Simulation summary

crystal; symmetry; case; theory; remark; result
GeMoO4; I41md; (101) surface, ending in Ge over O; r2SCAN; -; work function φ 4.5 eV
monoclinic TmN3O9; P2_1/c; -; HSE06; 4f levels left out; calculated band gap of the monolayer 5.36 eV
SrSeO4; P21/c; interstitial H, in equilibrium with the phases into which the crystal would decompose; r2SCAN with HSE06 band edges; -; formation energy with the Fermi level at midgap 1.14 eV
orthorhombic KSnO5P; Pna2_1; K interstitial, in the growth limit that most favours this defect; r2SCAN with HSE06 band edges; further charges may be stable; formation energy with the Fermi level at midgap -0.22 eV
triclinic C8H7EuO9S; P-1; -; r2SCAN+rVV10; -; "layer exfoliation energy 17.4 meV/Å^2; per-atom exfoliation energy 21 meV per atom; interlayer binding energy without relaxation of the isolated layer 26.4 meV/Å^2; monolayer ionization energy 7.00 eV"
tetragonal GaAg2BO4; I-4; vacant Ag site, on the 2c site with fractional coordinates (0, 0.5, 0.25); r2SCAN with HSE06 band edges; -; "unpaired electron count at charge 0 1; unpaired electron count at charge -1 0.00"
orthorhombic CaReO4Cl·2H2O (130); Cmcm; terminated by O (out of ReO4) over ClH2, ReO3 (out of ReO4) and Ca; r2SCAN; -; outward relaxation of surface O atoms relative to the slab center 0.07 angstrom
monoclinic Cd2MgTe3 (010); Cc; terminated by MgCdTe2 over Cd2Te2; r2SCAN+rVV10; -; tensile surface stress τ averaged over in-plane directions 0.3 N/m
half-Heusler CoTiSb (110); F-43m; terminated by CoTiSb over CoTiSb, from the bulk band edges; r2SCAN; -; EA 3.4 eV
tetragonal SnGa2CdAs4 (101); I-42m; terminated by a half layer of Cd over As, from the bulk band edges; HSE06; -; E_vac − E_VBM 5.0 eV
CrNiSi; Pnma; dilute Bi solute; r2SCAN; it replaces Si; "enthalpy of dissolution per solute atom at saturation 2.15 eV; volume change 16.8 Å³ per solute atom"
brannerite-type ZnV2O6; C2/m; Ho on Zn's site; HSE06; 4f levels left out; "donor level (+1/0) above E_v 2.48 eV; donor level (+1/0) below E_c 1.51 eV"
CaSnTeO6; P-31c; (0001) surface, ending in half a plane of Ca over 3 O, from the bulk band edges; HSE06; -; E_vac − E_VBM 6.7 eV
rhombohedral Al4CdSb4S; R3m; O on the Sb site, Wyckoff site 3a, x = 0, y = 0, z = 0.95; HSE06; -; "transition level (+1/-1) above E_v 0.63 eV; transition level (+1/-1) below E_c 0.71 eV"
MnGaAl; P42/mmc; (101) surface, ending in half a plane of Mn over 2 Al and, on the other side, ending in half a plane of Mn over 2 Ga; r2SCAN; -; "avg. surface energy γ_s 1.59 J/m2; directionally averaged mean tensile surface stress f 0.3 N/m"
monoclinic Fe4Mn8Y (001); Cm; terminated by 2 Fe over Y and, on the other side, terminated by 2 Mn over 2 Mn and 2 Fe; r2SCAN; -; "avg. surface energy γ_s 1.80 J/m2; directionally averaged mean tensile surface stress f 0.9 N/m"